Calculations on the reaction Al-O + HBr → Al-Br + H-O of one molecule with one Al-O bond in amorphous Al3O3N (at one 1.84 Å bond picked as typical, with the attacked Al bonded to 4 O and 1 N, and the leaving O to 3 Al at angles of 95° and 122° to the bond, in the product) with r2SCAN+rVV10 (remark: a learned potential made the glass; other bonds change too; the attacked bond doesn't fully break) yield a q_Bader(attacked Al) of 2.49 e, a net atomic charge of the leaving O from Bader analysis of -1.53 e, a Bader charge of the bromine from the molecule of -0.80 e and an AIM charge on the hydrogen atom being transferred of 0.64 e.